Calculated properties

Compound; System; Functional; Remark; O(film)–W(electrode) contacts per unit interface area [per nm²]; Minimum distance between O in the film and W in the electrode [Å]; Mean contact distance d(O_film–W_electrode) [Å]; V(film)–W(electrode) contacts per unit interface area [per nm²]; Minimum distance between V in the film and W in the electrode [Å]; Average V(film)–W(electrode) bond length [Å]
ferroelectric o-phase (Pca21) Hf0.5Zr0.5O2 (001) layer between two grounded W (110) contacts; 8 cation planes thick, ordered alloy, bcc W strained to fit the film, abrupt single-domain model, polarization counted from cubic fluorite, with V in place of all the outermost cations and 1/2 O added for each outermost cation at its top interface, polarized toward the top interface, at the interface that the polarization points toward; r²SCAN+rVV10; "not checked against measurements; the film reconstructed here"; 21.5; 2.01; 2.09; 27.8; 2.58; 3.07